Computed values

one Rh atom on a free-standing octahedral (1T) HfS₂ monolayer missing one S atom from its upper face / r²SCAN+rVV10 (remark: not checked against measurements) / barrier to pass through the sheet from where it lands (from above) 1.42 eV / barrier to pass through the sheet from where it lands (from below) 1.41 eV
one gold atom on free-standing graphene with a single carbon vacancy whose 3 rim atoms are replaced by nitrogen / r²SCAN+rVV10 (remark: not checked against measurements) / barrier to pass through the sheet from where it lands 3.61 eV
Hf single atom on pristine 1T-phase HfSe₂ monolayer, free-standing / r²SCAN+rVV10 (remark: not checked against measurements; assumes that the spin changes freely) / barrier to pass through the sheet from where it lands 1.68 eV
one Ga atom on free-standing monolayer 1T-PtS2 with one S vacancy in the upper face / RPBE on r²SCAN+rVV10 geometries (remark: not checked against measurements; a trap on the path costs more to leave; from below, a trap on the path costs more to leave) / barrier to pass through the sheet from where it lands (from above) 1.70 eV / barrier to pass through the sheet from where it lands (from below) 1.50 eV
system of one N atom and a single unsupported 1H-WS₂ sheet without defects / RPBE-D3(0) on r²SCAN+rVV10 geometries (remark: r2SCAN+rVV10 missed the one such barrier measured; bonds of the sheet break open; a trap on the path costs more to leave; the atom probably desorbs more easily than it passes; partly strain, at r2SCAN+rVV10's lattice constant) / barrier to pass through the sheet from where it lands 1.69 eV
one Nb atom on free-standing graphene with a divacancy whose 4 rim atoms are replaced by O / HSE06+rVV10 on r²SCAN+rVV10 geometries (remark: not checked against measurements; a trap on the path costs more to leave; leaving the opening costs more) / barrier to pass through the sheet from where it lands 0.33 eV
one Cd atom on a free-standing pristine MoTe₂ monolayer with the trigonal prismatic 1H structure / r²SCAN+rVV10 (remark: not checked against measurements; assumes that the spin changes freely) / barrier to pass through the sheet from where it lands 3.10 eV
one Ca atom on free-standing graphene with a trivacancy / RPBE on r²SCAN+rVV10 geometries (remark: not checked against measurements; leaving the opening costs more) / barrier to pass through the sheet from where it lands 2.28 eV